Simulation summary

Ti7Mn2 in C2/m, +1.6% biaxial strain in the (001) plane, other dimensions held; r2SCAN; mean distance to the closest neighbouring atom: 2.551 Å; shortest Ti nearest-neighbour distance: 2.503 Å; longest Ti bond length in the first coordination shell: 3.089 Å
BaAuAg in C2/m; PBEsol; mean distance to the closest neighbouring atom: 2.978 Å; a-axis lattice constant: 11.71 Å; b-axis lattice constant: 4.806 Å; unit-cell parameter c: 8.267 Å; conventional unit-cell parameter β: 134.9 deg; average distance from the Ba site to its 16 nearest neighbors: 3.707 Å
spinel GeFe₂O₄, under biaxial strain of -3% in the (111) plane, other dimensions fixed; r2SCAN; mean distance to the closest neighbouring atom: 1.842 Å; shortest Fe nearest-neighbour distance: 2.065 Å; longest Fe bond length in the first coordination shell: 2.087 Å
NaBaLaBr₆ in P3, under biaxial strain of +1% in the (0001) plane, other dimensions fixed; HSE06; mean distance to the closest neighbouring atom: 3.152 Å; shortest La nearest-neighbour distance: 3.135 Å; longest La bond length in the first coordination shell: 3.199 Å
NbZrN₂ in P6̄m2, keeping the HfZrN₂ lattice; r2SCAN; mean distance to the closest neighbouring atom: 2.265 Å; average distance from the Nb site to its 6 nearest neighbors: 2.250 Å
YbLa₂O₄I in P4/mmm, under biaxial strain of +3% in the (001) plane, other dimensions fixed; HSE06; mean distance to the closest neighbouring atom: 2.509 Å; shortest I nearest-neighbour distance: 3.863 Å; longest I bond length in the first coordination shell: 4.129 Å
D019 Fe₃Ga, under biaxial strain of -3% in the (0001) plane, other dimensions fixed; PBEsol; mean distance to the closest neighbouring atom: 2.413 Å; shortest Ga nearest-neighbour distance: 2.471 Å; longest Ga bond length in the first coordination shell: 2.528 Å
Rb₂Al₂PbSn in P4mm, +6.75% shear deformation between [110] and [001]; r2SCAN; mean distance to the closest neighbouring atom: 3.098 Å; shortest Al nearest-neighbour distance: 2.842 Å; longest Al bond length in the first coordination shell: 2.930 Å